compound; case; functional; remark; shortest O(adsorbate)-Hf(surface) bond length [Å]; shortest C(adsorbate)-O(surface) bond length [Å]; largest C-O bond length change, adsorbed minus free molecule [Å]; largest Mo-C bond length change, adsorbed minus free molecule [Å]
Mo(CO)6 precursor or reactant on an unpassivated monoclinic HfO2(001) surface; non-dissociative adsorption, θ = 0.95 nm⁻²; r2SCAN+rVV10; "the surface is metastable, as it has a lower form; a bond of the surface opens"; 2.08; 1.27; 0.228; 0.133